| formula | system | theory | remark | intrinsic barrier from the adsorbed state [eV] | transition state energy with respect to the separated reactants [eV] | reverse barrier from the adsorbed products [eV] | overall barrier including desorption (largest rise from any state to a later one) [eV] |
|---|---|---|---|---|---|---|---|
| Si(111) terminated with one H per outermost Si atom | etch step (*Si)GeH3 + HCl(g) → *SiH + GeH3Cl(g) (HCl breaking the last Ge-Si back bond), 1.15 nm² cell | ωB97M-V//r2SCAN+rVV10 with a CCSD(T) cluster correction | r2SCAN+rVV10 missed its lab check on barriers | 1.87 | 1.71 | 2.02 | 1.87 |